Simulation summary

According to DFT-r2SCAN, the Sn_Si substitutional defect at the (011) twin boundary in MnP-type NiSi (0.66 nm² per solute atom) (remark: not checked against measurements) has a segregation energy from a substitutional site in bulk NiSi (negative if bound) (most stable site) of -0.15 eV.